CNb2 (P-3m1), (11-20) slab, 4.7 Å film
functional: PET-OMat-S (machine-learned potential)
γ_surf: 2.83 J/m^2

BeP2Sn (I-42d), (110) slab, 5.7 Å film
functional: PBEsol
ionization potential (IP): 5.32 eV

Al2GaN4Sc (P-42m), Pb(Al), 1 in 8
functional: PBEsol
length of lattice vector a: 4.575 Å
c: 4.612 Å
avg. dopant–NN distance (4 neighbors): 2.295 Å
per-atom volume change ΔV/V0: 3.945 %

orthorhombic SrSnO3 (Pnma), (001) surface, 5.8 Å film
functional: PBE
γ_surf: 0.91 J/m^2

B4Fe, slab cut parallel to the (010) plane, about 8 Å thick, with Ga for the outermost B
functional: PBEsol
E_vac − EF: 4.63 eV

AgCdLi2 (F-43m), (110) slab, 9.1 Å film
functional: PBE
electronic DOS in a window of about ±0.2 eV centered on the Fermi energy: 0.521 states/eV per atom

BN (Fmm2), ultrathin sheet, 1 layer
functional: rev-vdW-DF2
electron effective mass m*: 0.96 m_0

hcp Hf (P6_3/mmc), (11-20) slab, 9.6 Å film
functional: WC
remark: doubtful: it includes the strain energy of another functional's geometry
γ_surf: 2.16 J/m^2